Computed values

a CaZnGe(10-10) slab [P-62m, hexagonal] (17.9 Å slab) was studied in r2SCAN, where its electron work function equals 2.77 eV.